Computed values

With PBEsol, we obtain for the (11-20) surface plane of Ag4CuIn (P3m1, #156) (film thickness 5.9 Å) a surface energy of 0.93 J/m².
Calculations on TlGeSbBr6 (P312, #149) with N12 yield a mean electron mass of 0.46 electron masses.
With HSE06, we obtain for MgZnGe4O10 (C2, #5) an energy of mixing from MgGe2O5 and ZnGe2O5 in the C2/c structure of 0.223 meV/atom.
Calculations on a P-on-N substitution in Ti3AuN (Cmcm, #63) (on 1 of 6 sublattice sites) with HSE06 (remark: doubtful: it includes the strain energy of another functional's geometry) yield a substitution energy of 2.49 eV.
Calculations on a neutral Zn-on-Ti antisite defect in Ti2ZnAl3 (P63/mmc, #194) (36-atom supercell, elemental reference states) with vdW-DF2 (remark: doubtful: it includes the strain energy of another functional's geometry) yield a defect formation energy of 1.55 eV.
With HISS, we obtain for the (001) surface of Sc5ZrRu6 (Immm) (6.7 Å film) a work function of 4.26 eV.
With r2SCAN+D4, we obtain for the (100) surface plane of LaCuO3 (P21/c, #14) (film thickness 12.8 Å) a surface energy of 0.81 J/m².
With HSE06, we obtain for a Ga-on-Zn substitution in Ba3Zn2P4 (C2/m, #12) (on 1 of 8 sublattice sites) (remark: doubtful: it includes the strain energy of another functional's geometry) a substitution energy of 0.37 eV.
Calculations on a Mn-on-S substitution (site 1 of 3) in ZrS3 (P21/m, #11) (on 1 of 24 sublattice sites) with vdW-DF-C09 (remark: doubtful: the moment doesn't fit the electron count, so bands are partly filled on this k-mesh) yield a net spin moment of the cell of 4.35 μB and a largest spin moment on one atom of 3.905 μB.
With WC, we obtain for the (11-20) surface plane of NaRhS2 (P-3m1, #164) (film thickness 10.8 Å) an ionization potential of 4.61 eV.
With r²SCAN, we obtain for a Bi-on-Ti substitution in Ba3ScTi2O9 (P-3m1, #164) (on 1 of 4 sublattice sites) a substitution energy of 6.04 eV.
Calculations on Cs2Cu2CrTe4 (C2/m, #12) with AM05 yield a theoretical band gap of 0.00 eV.
With r²SCAN, we obtain for a neutral Si-site vacancy (site 1 of 7) in Si7Ge2Sn5 (Cm, #8) (supercell of 42 atoms) (remark: doubtful) a net spin moment of the cell of 0.488 μB and a largest spin moment on one atom of 0.070 μB.
Calculations on a Ni-on-Mg substitution in MgAl2O4 spinel (on 1 of 8 sublattice sites) with r²SCAN yield a net spin moment of the cell of 2 μB and a largest spin moment on one atom of 1.615 μB.
Calculations on GaAlAs2 (Cm, #8) with LDA yield a density of states within about 0.4 eV of the Fermi level of 0.391 states/eV per atom.
With r²SCAN, we obtain for Rb2MgMnF6 (P4/mmm) (remark: not the ground state) a volume of 14.2 Å³ per atom.